DFT results

* single-silanol-terminated (101) surface of α-cristobalite SiO$_2$ with a hydroxyl density of 4.9 nm⁻², etch step (*O)3SiBr + HCl(g) → (*O)3SiCl + HBr(g) (HCl replacing Br), in-plane cell area of 1.63 nm²: HSE06-D3(BJ)//r2SCAN+rVV10 (remark: not checked against measurements) reactant adsorption energy (negative if bound) -0.47 eV, relative energy of the separated products (separated reactants = 0) -0.01 eV, final-state energy relative to the separated reactants (products still adsorbed) -0.34 eV, desorption energy of the gas-phase product 0.33 eV